First-principles data

We ran r²SCAN with semicore states on a Ga atom (bonded to 4 O at 1.81 to 1.95 Å) in a-InGaZnO$_{4}$ at a low density of 4.75 g/cm³ (defect-free, quenched sample 1) (remark: such values missed their lab check; a learned potential made the glass) and found that its NQCC C_Q for Ga-71 is 26.6 MHz. When the band of the umbrella of CH3 bonded to O (mixed with the antisymmetric deformation of CH3 bonded to C; one mode per cell) at the reacting site after the step O-H* + Hf(MeCp)2Me(OMe) → O-Hf(MeCp)2(OMe)* + CH4 on α-cristobalite SiO$_{2}$(101) with a single-silanol density of 4.9 nm⁻² (1.6 nm² cell) is calculated with r²SCAN+rVV10 (remark: not checked against measurements; the product may have lower forms), the IR intensity per cell with the field normal to the surface is 0.3 km/mol. We ran RPBE at r²SCAN's lattice on B on Si's site in diamond cubic Si [Fd-3m] (charge -1, Td symmetry) and found that its mean B–Si distance over 4 neighbors of the defect B atom in a 64-site cell with one k-point is 2.089 angstrom. We ran scalar-relativistic PBE0 on a pair of neutral Xe and Bi atoms in vacuum (lowest electronic state found, classical scattering by the repulsive part of the potential, by centre-of-mass energy) (remark: not checked against measurements) and found that its momentum-transfer cross section at 100 eV is 6.64 Å², its momentum-transfer cross section at 300 eV is 4.20 Å², its momentum-transfer cross section at 1000 eV is 2.41 Å² and its momentum-transfer cross section at 3000 eV is 1.33 Å². We ran harmonic transition-state theory on r²SCAN+rVV10//rev-vdW-DF2 on the reaction CH3C(CH2)CH2* → tmm* + H* on Ru(10-15) (tmm: trimethylenemethane) (remark: the same calculation in rev-vdW-DF2 missed its lab check on barriers) and found that its log10(k$_{f}$/s⁻¹) at 200 °C is 8.3, its log10(k$_{f}$/s⁻¹) at 300 °C is 9.0, its log10(k$_{f}$/s⁻¹) at 400 °C is 9.6 and its common logarithm of the rate constant of the back reaction in s⁻¹ per site, at 300 °C and unit coverages is 6.1. When Mg-Mo co-doped wurtzite AlN with 25% Mg and 8.33% Mo on the cation sites (stress-free, one quasi-random Al32Mg12Mo4N48 cell, uniform polarization reversal through the layered hexagonal structure) is calculated with HSE06 on r²SCAN+rVV10 geometries (remark: an electronic state is unsure; a structure wasn't relaxed in its final electronic state), the calculated band gap (at the transition state) is 0.94 eV. When a single Cu adatom at a close-packed step, with Si in every second site of its edge, of Cu(100) is calculated with RPBE (remark: the same calculation in r2SCAN+rVV10 missed its lab check on barriers; the added element's arrangement is assumed), the E$_{a}$ for hopping on the upper terrace is 0.520 eV, the edge-diffusion activation barrier at the lower step edge (hop mechanism) is 0.373 eV, the step-descent barrier by hopping, from the upper step edge is 0.448 eV, the ΔE$_{ES}$ for the hopping mechanism, E$_{TS}$(descent) − E$_{TS}$(terrace) is -0.111 eV, the interlayer diffusion barrier by the exchange (push-out) mechanism, from the upper step edge is 0.488 eV and the Ehrlich–Schwoebel barrier for exchange (step-descent saddle energy minus terrace saddle energy) is -0.071 eV. When a free-standing ZrO$_{2}$ slab (parent phase: polar orthorhombic Pca21, orientation: (100), cation layers: 6) (polar axis c, 1×2 cell, bare, doped with 1 Ge for Zr per 51 Å² cell, dopants in the second cation layer) is calculated with one-shot HSE06 on r²SCAN+rVV10 orbitals and geometries (remark: not checked against measurements; includes the doped film's leaving its phase), the solution energy (rutile GeO$_{2}$ consumed, monoclinic ZrO$_{2}$ formed) is -0.068 eV per Ge. We ran HSE06-D3(BJ)//r²SCAN+rVV10 on the ligand transfer F* + Hhfac → hfac* + HF, which hands hfac to the added Zr atom (originally bonded to 6 F) on β-ZrF4(100) with one added ZrF4 unit (1.54 nm² cell) (remark: not checked against measurements) and found that its adsorption energy E$_{ads}$ prior to reaction, with negative values for exothermic adsorption is -1.05 eV, its energy of reaction between the separated reactants and the separated products is -0.50 eV and its energy of reaction from the isolated reactants to the adsorbed products, without desorption is -0.05 eV. We ran r²SCAN+rVV10 on the reaction BuSH → C4H9S* + H* (by C-H scission; BuSH = butanethiol) on bare C54-TiSi2(001) (1.57 nm² cell) (remark: not checked against measurements; other bonds change too; the slab has a lower form) and found that its energy of the adsorbed products relative to the separated reactants is -0.66 eV. We ran r²SCAN+rVV10//rev-vdW-DF2 on surface decomposition of Mo(C$_{6}$H$_{6}$)* to Mo* + C$_{6}$H$_{6}$* over Mo(321) (remark: this method puts whole depositions too far uphill) and found that its energy change of the surface reaction, each species adsorbed on its own is 0.16 eV. When cleavage of the GaCl$_{2}$–SiH$_{3}$O bond in gas-phase GaCl$_{2}$(OSiH$_{3}$) is calculated with r²SCAN-D4//ωB97X-D3(BJ) (remark: not checked against measurements), the bond dissociation energy at 0 K is 4.16 eV. We ran DFT-PBEsol on Co on B's site in zinc-blende BP [F-43m] (charge +1, 1 unpaired electron) (remark: rough, as its spin state depends on the k-points) and found that its on-site force constant of Co along the softest direction is 18.4 eV/Å², its intermediate principal on-site spring constant k$_{mid}$ of cobalt is 18.4 eV/Å² and its on-site IFC of Co (stiffest axis) is 23.7 eV/Å². When the gas-phase reaction LaCp3(NHMe2) → LaCp3 + HNMe2 is calculated with CCSD(T)//PBE0-D3(BJ) (remark: not checked against measurements), the reaction enthalpy for bond cleavage at 298 K is 88.3 kJ mol⁻¹. We ran CCSD(T)//ωB97X-D3(BJ) on As(SH) → As + SH (gas phase) (remark: not checked against measurements) and found that its bond dissociation energy at 0 K is 2.34 eV. When the dissociative (e,2e) reaction of gas-phase YCl$_{3}$(OH$_{2}$) leading to neutral YCl$_{2}$(OH$_{2}$) and the Cl⁺ ion is calculated with CCSD(T)//ωB97X-D3(BJ) (remark: not checked against measurements), the minimum energy thermochemically required for the reaction at 0 K is 18.50 eV. We ran optB88-vdW//rev-vdW-DF2 on SiF$_{3}$(ads) → SiF$_{2}$(ads) + F(ads) on the Rh(211) surface (remark: not checked against measurements) and found that its energy change of the surface reaction, each species adsorbed on its own is 0.47 eV. When the reaction Zn* + 2 F* + 2 CH3COOH(g) → Zn vacancy + Zn(CH3COO)2(g) + 2 HF(g) at a top Zn atom (originally bonded to 4 F and 1 O) on fluorinated wurtzite ZnO(10-10) with 11.9 F/nm² (1.34 nm² cell) is calculated with rev-vdW-DF2//r²SCAN+rVV10 (remark: r2SCAN+rVV10 missed its lab check on which materials etch; the surface is metastable, as it has a lower form), the net reaction energy per atom removed is 1.83 eV. When α-PbO2-type TiO2 with 1 B for Ti and 1 F for O in 8 formula units (lowest arrangement found, stress-free, space group P1) is calculated with r²SCAN+rVV10 (remark: not checked against measurements; the α-PbO2-type cell's phonons weren't tested), the shortest cell length is 4.581 angstrom, the length of the second-longest cell vector is 4.860 angstrom, the max(a, b, c) is 5.490 angstrom, the V/f.u. is 30.55 Å^3 and the Δr$_{max}$ from ideal atomic positions is 1.12 angstrom. When the mean line of the regular O atoms inside the rutile SnO2 in a stack of amorphous SiO2 on rutile SnO2(101) is calculated with HSE06 ΔSCF (remark: one small model of the interface), the core-level O 1s binding energy (from the valence band maximum of rutile SnO2, calibrated to one measured line) is 527.71 eV. When gaseous Pt(OH) (name: hydroxoplatinum) is calculated with ωB97X-D3(BJ), the zero point energy (ZPE) is 0.329 eV. We ran RPBE ΔSCF on r²SCAN+rVV10 geometries on a surface Al atom (bonded to 6 Ni and 2 Al, and to N of the adsorbate; 0.2 Å above the adsorbate-free surface's top heavy atom) beside intact adsorbed HNMe2 on pristine NiAl(110) (coverage 1.08 per nm²) (remark: its lab check passed, but had no case like this; its calibration, in a metal, may not carry over) and found that its Al 2p3/2 XPS peak position on a Fermi-referenced binding-energy scale calibrated with one measured line is 72.78 eV. When dissociative ionization of gaseous In(CF$_{3}$) to In + CF$_{3}$⁺ + 2 e⁻ by electron impact is calculated with B2GP-PLYP-D3(BJ)//ωB97X-D3(BJ) (remark: not checked against measurements), the minimum energy thermochemically required for the reaction at 0 K is 11.50 eV. When the 30° Shockley partial in SiC [F-43m] (Burgers vector 1/6⟨112⟩, line along ⟨110⟩, glide plane (111), core structure: shuffle set, without the glide set's core column, dipole array with cores 14 Å apart) is calculated with dielectric-dependent r²SCAN hybrid on r²SCAN geometries (remark: not checked against measurements; the cell has little or no gap, so it may not be converged), the total energy per unit length of dislocation line, E$_{core}$ + E$_{el}$ + E$_{SF}$, C/Si core average is 1.883 eV/Å.